DFT results

PBE gives AlGaO₃ [R3̄] (-0.8% biaxial strain in the (0001) plane) a lowest optical phonon at the zone centre (negative if imaginary) of 169.7 cm⁻¹.
PBE gives Cd₅Se₂Te₃ [R3m] a lattice constant a of 4.571 Å, a lattice constant c of 55.89 Å, a density of 5.432 g/cm³ and a mean distance to the nearest neighbour of 2.769 Å.